{"formula": "gas-phase reaction AlEt3 → AlHEt2 + C2H4", "xc": "CCSD(T)//PBE0-D3(BJ)", "remark": "the same calculation in ωB97M-V missed its lab check", "ΔH‡_298K for a single step [kJ/mol]": 125.9}
{"formula": "the gas-phase reaction Ga(vinyl)3 → GaH(vinyl)2 + C2H2", "xc": "CCSD(T)//PBE0-D3(BJ)", "remark": "not checked against measurements", "ΔH‡_298K for a single step [kJ/mol]": 222.5}
{"formula": "gas-phase reaction Ru(EtCp)2 + SiH(NH2)3 → RuH(EtCp) + Si(NH2)3(cyclo[C(CH2CH3)CHCHCHCH])", "case": "second reactant: a molecular model of a hydride on nitride; surface modeled: silicon nitride", "xc": "ωB97M-V//ωB97X-D3(BJ)", "remark": "not checked against measurements; the saddle lies below the separated products; another of the model's groups binds in the highest saddle, which may lie too low", "activation enthalpy at 298 K relative to the separated reactants on the singlet surface [kJ/mol]": 218.2}
{"formula": "the gas-phase reaction B(NiPr2)3 → BH(NiPr2)2 + iPrN=CMe2", "xc": "ωB97M-V//PBE0-D3(BJ)", "remark": "not checked against measurements", "ΔH‡_298K for a single step [kJ/mol]": 252.4, "Gibbs free energy of activation at 298 K and 1 bar (one step) [kJ/mol]": 250, "Gibbs free energy of activation at 500 K and 1 bar (one step) [kJ/mol]": 248, "Gibbs free energy of activation at 700 K and 1 bar (one step) [kJ/mol]": 245}
{"formula": "BCl₃ + CH₃CH(CH₃)OH → BCl₂OCH(CH₃)₂ + HCl (gas-phase protonolysis)", "xc": "r²SCAN-D4//ωB97X-D3(BJ)", "remark": "the same calculation in ωB97M-V missed its lab check on activation energies", "activation enthalpy at 298 K relative to the separated reactants on the singlet surface [kJ/mol]": 2.1}
{"formula": "In(CH₃)₃ + CH₃OH → In(CH₃O)(CH₃)₂ + CH₄ (gas-phase protonolysis)", "xc": "PW6B95-D3(BJ)//ωB97X-D3(BJ)", "remark": "the same calculation in ωB97M-V missed its lab check on activation energies", "activation enthalpy at 298 K relative to the separated reactants on the singlet surface [kJ/mol]": 34.6}
{"formula": "gas-phase reaction Hf(CH3)2Cp2 + Si(OH)2(OSiH3)2 → Hf(OSi(OH)(OSiH3)2)(CH3)Cp2 + CH4", "case": "second reactant: a molecular model of a geminal silanol; surface modeled: silica", "xc": "PBE0-D3(BJ)//ωB97X-D3(BJ)", "remark": "not checked against measurements", "activation enthalpy at 298 K relative to the separated reactants on the singlet surface [kJ/mol]": -3.5}
{"formula": "the gas-phase reaction Ru(EtCp)(dmpd) + H2 → Ru(dmpd)H + EtCpH", "case": "dmpd: 2,4-dimethylpentadienyl", "xc": "ωB97M(2)//PBE0-D3(BJ)", "remark": "not checked against measurements; the saddle lies below the separated products; oxidative addition wasn't searched", "one-step activation enthalpy at 298 K relative to the separated reactants [kJ/mol]": 204.3}
{"formula": "gas-phase reaction Nb(NEtMe)5 + H2O → Nb(NEtMe)4(OH) + HNEtMe", "xc": "ωB97M-V//PBE0-D3(BJ)", "remark": "not checked against measurements; the reactants first form a complex; the barrier from the reactants' complex may be much higher", "one-step activation enthalpy at 298 K relative to the separated reactants [kJ/mol]": -3.0, "GTS − ΣG(separated reactants) at 298 K and 1 bar, one step [kJ/mol]": 46, "GTS − ΣG(separated reactants) at 500 K and 1 bar, one step [kJ/mol]": 80, "GTS − ΣG(separated reactants) at 700 K and 1 bar, one step [kJ/mol]": 113}
{"formula": "gas-phase reaction TiEt4 + H2S → TiEt3(SH) + C2H6", "xc": "r²SCAN-D4//PBE0-D3(BJ)", "remark": "not checked against measurements; the barrier from the reactants' complex may be much higher", "one-step activation enthalpy at 298 K relative to the separated reactants [kJ/mol]": 14.1}
{"formula": "gas-phase ligand exchange between SiH₃N(CH₃)₂ and SiCl₄ to form SiH₂ClN(CH₃)₂ and SiHCl₃", "xc": "r²SCAN-D4//ωB97X-D3(BJ)", "remark": "not checked against measurements", "activation enthalpy at 298 K relative to the separated reactants on the singlet surface [kJ/mol]": 127.2}
{"formula": "homogeneous gas reaction SnCl₂ + SiH₃ → SnCl + SiH₃Cl (abstraction route)", "xc": "PBE0-D3(BJ)//ωB97X-D3(BJ)", "remark": "the same calculation in ωB97M-V missed its lab check on activation energies", "enthalpy of the doublet transition state relative to the separated reactants at 298 K [kJ/mol]": -44.7}
{"formula": "the gas-phase reaction Zn(OiPr)2 → Zn(OH)(OiPr) + propene", "xc": "CCSD(T)//PBE0-D3(BJ)", "remark": "not checked against measurements", "ΔH‡_298K for a single step [kJ/mol]": 256.4}
{"formula": "gas-phase ligand exchange between TaBr₅ and SiH₂Cl₂ to form TaBr₄Cl and SiH₂BrCl", "xc": "r²SCAN-D4//ωB97X-D3(BJ)", "remark": "not checked against measurements", "activation enthalpy at 298 K relative to the separated reactants on the singlet surface [kJ/mol]": 66.9}
{"formula": "gas-phase reaction TiCl4 + HF → TiFCl3 + HCl", "xc": "r²SCAN-D4//PBE0-D3(BJ)", "remark": "not checked against measurements; the barrier from the reactants' complex may be much higher", "one-step activation enthalpy at 298 K relative to the separated reactants [kJ/mol]": 16.7}
{"formula": "gas-phase reaction RuCpEt(CO)2 + H2 → RuCpH(CO)2 + C2H6", "xc": "CCSD(T)//PBE0-D3(BJ)", "remark": "not checked against measurements; oxidative addition wasn't searched", "one-step activation enthalpy at 298 K relative to the separated reactants [kJ/mol]": 207.6}